First-principles data

Calculations on CrVO3(OH) (P21) with r²SCAN+U+rVV10 yield a ΔE_f of -2.1 eV per atom.

With GGA-PBE, we obtain for Y2Rh3Sn5 (Cmc21) a ΔE_f of -0.7 eV per atom.